Simulation summary

r2SCAN + T-matrix and Boltzmann transport gives a Cu interstitial defect in tetragonal rutile stannic oxide (orientation-averaged, 1E20 defects/cm3, defect charge +2 e, 1 unpaired e⁻, free-carrier scattering not included) (remark: this method missed its lab check on dopants that give free carriers; the defect's scattering is probably a little low; leaves out scattering by the defect's spin or reorientation) a lattice thermal conductivity at 300 K (with only the defect's force-constant change, as if it had no mass) of 30.6 W/(m K).
r2SCAN meta-GGA predicts that Mo on the Al site in ordered In0.25Al0.75P in P-43m (ordered alloy) (remark: this charge state isn't settled) has a distance from the Mo atom to its nearest neighbour, P (charge 0) of 2.43 Å, a displacement of the Mo atom from the lattice site (charge 0) of 0.01 Å, a distance from the Mo atom to its nearest neighbour, P (charge -1) of 2.37 Å and a displacement of the Mo atom from the lattice site (charge -1) of 0.00 Å.
harmonic transition-state theory on r2SCAN+rVV10//rev-vdW-DF2 predicts that the reaction SiH3Cl* → SiH3* + Cl* on Ru/Si-terminated CsCl-type RuSi(110) precovered with 3.1 PF3 per nm² (0.97 nm² cell) (remark: the same calculation in rev-vdW-DF2 missed its lab check on clean surfaces' barriers; the barrier may be too high, as the path starts above the reactants' lowest state) has a log10 of the backward rate constant in s⁻¹ (300 °C, per site at unit coverages) of 6.0 and a log10 of the reaction probability per collision from the gas (300 °C, if the layer doesn't block it) of 0.0.
PBEsol ΔSCF on HSE06 geometries gives an O atom (bonded to 3 Al at 1.75 to 1.95 Å; 2.4 Å from the defect's centre; 4.5 Å into the amorphous Al2O3 from the other interface) at interstitial H (charge -1; 4.7 Å into the amorphous Al2O3 from the interface) in a stack of amorphous HfO2 on an amorphous Al2O3 substrate (remark: atoms' shifts narrowly missed their lab check; one small model of the interface) a core-level O 1s binding-energy shift (relative to the same atom without the defect) of 0.15 eV, an initial-state part of the O 1s shift (relative to the same atom without the defect) of 0.13 eV and a final-state (screening) part of the O 1s shift (relative to the same atom without the defect) of 0.02 eV.